Simulation summary

compound & system & method & remark & Ea (forward) [eV] & activation energy for the reverse reaction, Ea,r [eV] & energy change of the reaction (products minus reactants) [eV] \\
\hline
regular bond between Si and O near the interface of monoclinic HfO2(001) on non-crystalline SiO2 & 0.6 Å into the amorphous SiO2 from interface 2, total charge 0, reaction: Si-O + H2 → Si-H + H-O & RPBE & one path at one site in one model; the bonds that change differ from those named; not checked against measurements & 2.94 & 0.86 & 2.08 \\